Computed values

DD-PBE0 on HSE06 geometries predicts that a chromium-on-aluminum substitution in w-AlN (charge -1, spin 2, about C3v symmetry, nucleus: Al with 4 N at 1.85 to 1.91 Å, 3.08 Å from the atom with the most spin, mean of 3 alike) (remark: the isotropic part lacks core polarization) has an isotropic component of the aluminum-27 hyperfine interaction of 2.27 MHz and a b(²⁷Al) = (A∥ − A_iso)/2 of 0.67 MHz.

DD-PBE0 on HSE06 geometries predicts that a cobalt interstitial defect in sapphire (Al₂O₃) (charge +2, spin 3/2, about Ci symmetry, nucleus: Al with 6 O at 1.83 to 2.03 Å, 3.7 Å from the atom with the most spin, mean of 2 alike) (remark: the isotropic part lacks core polarization) has an isotropic component of the aluminum-27 hyperfine interaction of 0.94 MHz and a b(²⁷Al) = (A∥ − A_iso)/2 of 0.47 MHz.